DFT results

* Te–Ga pair in 4 µm thick Si doped to 1 × 10¹⁵ cm⁻³: VASP (PBE, one k-point) energy of the first level measured from the valence-band edge 0.836 eV, E_CBM − E(last level) 0.318 eV, log₁₀ of the dark current density J_dark -19.6 A/cm²
* Se–Al pair in 4-µm-thick silicon with a doping concentration of 5×10¹⁴ cm⁻³: PBE plus HSE06's difference at one k-point, with HSE06 band edges energy of the first level measured from the valence-band edge 0.876 eV, E_CBM − E(last level) 0.279 eV